compound	symmetry	case	functional	remark	net moment [μB/atom]	measured
AmO₂ (americium(IV) oxide)	Fm3̄m, No. 225	-	AM05+U	-	1.67	-
UAl₃ (uranium trialuminide)	Pm3̄m, No. 221	[001] axis strained uniaxially by +1.5%	DFT-r2SCAN	not the ground state	0.68	-
NbTiMoSe₆	P3m1, No. 156	-	r²SCAN+rVV10	-	0.10	-
CmPt₂	Fd3̄m, No. 227	uniaxial ε_[111] = +1%, ε⊥ = 0	DFT-PBEsol	-	2.32	-
TiMnCo₄	F4̄3m, No. 216	+3% biaxial (001) strain at constant perpendicular cell length	DFT-PBEsol	-	1.39	-
VAg3	Pm-3m	-	DFT-PBEsol	-	0.86	-
ZrV₂Te₄	Cm, No. 8	-	DFT-HSE06	-	0.00	-
C₂₀H₁₆Br₄FeS₈Se₈	P1̄, No. 2	-	optB88-vdW	-	0.08	-
Fe₃Co₄Sn₂	P3̄m1, No. 164	lattice parameters set to Fe₃Co₄Ge₂ values	HISS	-	1.60	-
CrHfF₆	I4/mmm, No. 139	AFM stacking of FM (110) layers	PBEsol+SOC	-	0.00	-
CuMoF₆	R3̄, No. 148	-	DFT-HSE06	doubtful	0.12	-
VAu4	C2/m	+2% biaxial strain in the (100) plane	DFT-r2SCAN	-	0.00	unstrained VAu4 (I4/m): saturation moment per atom 0.2 μB (0 K, approximate value, ordered alloy)
TbRu₄Au	F4̄3m, No. 216	lattice parameters set to TbMn₄Au values	DFT-PBEsol	-	0.90	-
Cr₂TaNbC₄	Imma, No. 74	46% unlike-species pairs, Imma ordering	DFT-HSE06	-	0.63	-
Co₄PtNi	P6̄m2, No. 187	-	r²SCAN+SOC	-	1.40	-
Mn₃CdO₄	R3̄m, No. 166	-	HISS	-	0.00	-
CsCl-type plutonium selenide	-	-	DFT (LDA)	-	2.84	-
MnIn₂SnO₆	R3, No. 146	+3% biaxial (101̄0) strain at constant perpendicular cell length	DFT-PBEsol	-	0.49	-
Ti₂NbMoSe₈	Cm, No. 8	+1.5% biaxial (100) strain at constant perpendicular cell length	HISS	-	0.25	-
ZrIrCo₄	F4̄3m, No. 216	[001] axis strained uniaxially by +1.5%	DFT-PBEsol	-	1.00	-
Fe₆InGe	P4/mmm, No. 123	-	DFT-PBEsol	-	1.68	-
CrPS₄ (chromium phosphorus tetrasulfide)	-	two-dimensional crystal	DFT-PBEsol	-	0.50	-
CsCl-type MnPd	-	-2.4% biaxial strain parallel to (001)	WC	not the ground state	2.20	-
NiC2N2SeS	Cm	spins parallel	rev-vdW-DF2	-	0.29	-
HfTiVTe6	P3m1	+0.8% biaxial strain in the (0001) plane	rev-vdW-DF2	-	0.13	-
L12 CrPd₃	Pm3̄m, No. 221	-	DFT-r2SCAN	-	0.00	-
HfMoVTe₆	P3m1, No. 156	-	DFT-HSE06	-	0.18	-
Ti₂MoTe₆	C2/m, No. 12	-	rVV10	-	0.11	-
MnAu₁₄Sn	P4/mmm, No. 123	-	BEEF-vdW	-	0.28	-
MoVTe₄	P3̄m1, No. 164	-1% biaxial strain parallel to (0001)	DFT-HSE06	-	0.17	-
NpC₆	P4/mmm, No. 123	-	DFT-PBEsol	not the ground state	0.00	-
MnTiSb₂	P3̄m1, No. 164	-	DFT-PBEsol	-	0.81	-